1. GaAl3O6 (space group R-3), (11-20) surface, 4.8 Å film: GGA-PBE ionization energy 6.86 eV
2. trigonal TiPBr (space group P3m1, #156), two-dimensional (2D) nanosheet, number of layers: 3: rVV10 (remark: doubtful) ionization energy 4.83 eV
3. tetragonal KGaF4 (potassium tetrafluorogallate) (space group I-4m2, #119), (1 0 0) facet, d_slab = 3.7 Å: GGA-PBEsol ionization energy 7.88 eV
4. trigonal SnSSe (space group P3m1, #156), two-dimensional (2D) nanosheet, 1-layer: r2SCAN+rVV10 (remark: doubtful) ionization energy 6.60 eV
5. trigonal Ga3PAsSb (11-20) surface (space group P3m1, #156), d_slab = 8.0 Å: r²SCAN ionization energy 5.11 eV
6. monoclinic HfZrSe4 (space group C2/m, #12), two-dimensional (2D) nanosheet, number of layers: 2: optB88-vdW ionization energy 5.70 eV
7. trigonal HfSSe (space group P3m1, #156), two-dimensional (2D) nanosheet, number of layers: 4: r2SCAN+rVV10 (remark: doubtful) ionization energy 5.94 eV
8. InGaSSe (space group R3m), sheet, 1 layer: PBE0@PBE (remark: doubtful) ionization energy 6.77 eV
9. trigonal Ca2NH (dicalcium nitride hydride) (space group P-3m1, #164), (10-10) facet, d_slab = 15.0 Å: vdW-DF-C09 ionization energy 1.31 eV
10. monoclinic AlGaAs2 (0 1 0) surface (space group Cm, #8), d_slab = 6.0 Å: HSE06@PBE ionization energy 5.76 eV
11. MgO, (001) film, about 8 Å thick: HSE ionization energy 6.30 eV
12. GeS (germanium(II) sulfide), two-dimensional (2D) nanosheet: GGA-PBE ionization energy 5.12 eV